cubic Mo3Co (space group Pm-3n)
functional: hybrid DFT (HSE06)
remark: doubtful
magnetization M: 0.71 μB/atom

monoclinic AgMnO2 (space group C2/m), -2% biaxial strain in the (100) plane
functional: mBEEF
remark: not the ground state
magnetization M: 1.00 μB/atom